Nb$_{2}$Co (P-3m1), -3% biaxial strain in the (0001) plane, other dimensions held by DFT (PBEsol) => ΔE vs. the undeformed cell 42.11 meV/atom, mean in-plane normal stress in the tension-positive convention -15.18 GPa
Hg$_{3}$ZnS$_{2}$Te$_{2}$ (P3m1), -1.2% biaxial strain in the (0001) plane by OFR2 => ΔE vs. the undeformed cell 2.187 meV/atom, mean in-plane normal stress in the tension-positive convention -1.014 GPa